First-principles data

| crystal | theory | remark | log10 of an upper bound on the high-pressure rate constant in s⁻¹ (200 °C) | log10 of an upper bound on the high-pressure rate constant in s⁻¹ (300 °C) | log10 of an upper bound on the high-pressure rate constant in s⁻¹ (400 °C) |
|---|---|---|---|---|---|
| gas-phase reaction BaCl2 → BaCl + Cl | a collision-limit estimate on ωB97M-V//PBE0-D3(BJ) | not checked against measurements | -39.1 | -29.6 | -22.9 |